Computed values

Pd3Mn3AsP2 [P-62m, No. 189]
functional: optB88-vdW
magnetic moment: 1.22 μ_B/atom